Simulation summary

PBEsol on HSE06 bands + SOC gives AlB2N3 (Cm) (pressurized to 16 GPa) a directionally averaged electron mobility at 300 K of 106.1 cm²/Vs.
MACE-MPA-0 (machine-learned potential) gives the Nb-Fe compound Nb2Fe (P-3m1) (in the unit cell of Nb2Ru) a softest optical mode frequency at q = 0 (negative if unstable) of 139.7 cm^-1.
PBEsol gives GeB2Se4 (I422) a harmonic average of the effective mass of holes over crystal directions of 0.359 m₀.
HISS gives the titanium palladium boride TiPdB (P-3m1) a near-Fermi-level density of states (DOS, window half-width ≈ 0.2 eV) of 0.279 states/eV per atom.
PET-OMat-S (machine-learned potential) predicts that the hafnium titanium vanadium nitride HfTiVN3 (P3m1) ((0001) biaxial strain, ε = -0.8%) has a softest optical mode frequency at q = 0 (negative if unstable) of 121.7 cm^-1.
PBEsol predicts that the copper germanide Cu7Ge (Fm-3m) (under +1.5% shear between [110] and [001]) has a near-Fermi-level density of states (DOS, window half-width ≈ 0.2 eV) of 0.277 states/eV per atom, a strain energy of 0.757 meV atom⁻¹ and a tangential stress of 1.357 GPa.
PBEsol gives the Al-Ir compound Al2Ir (C2/m) an electron-phonon resistivity at 300 K of 30.3 micro-ohm cm.
r2SCAN gives BaCu2AlS4 (I-42m) a formation energy of -1.14 eV per atom.
LDA predicts that SnCdCu2SSe3 (Cm) (uniaxial ε_[010] = +3%, ε_⊥ = 0) has a calculated energy band gap of 0.00 eV.
PBEsol gives Ta10NiIr (P-1) a formation energy of -0.16 eV per atom.
SevenNet-l3i5 (machine-learned potential) gives the La-Ag-Zn compound La2AgZn3 (Cm) a softest optical mode frequency at q = 0 (negative if unstable) of 35.07 cm^-1.
PBEsol predicts that the Hf-Ti-Zr-Sn compound HfTiZrSn (P4mm) (in the unit cell of HfTiNbSn) has a near-Fermi-level density of states (DOS, window half-width ≈ 0.2 eV) of 1.208 states/eV per atom, a Fermi velocity averaged over the Fermi surface of 2.592 10⁵ m/s, a ħω_p (directional average) of 3.940 eV, an in-plane Drude plasma frequency of 4.495 eV, a Drude ħω_p (c-axis component) of 2.483 eV and a direction-averaged ρλ of 10.73 10⁻¹⁶ Ω m².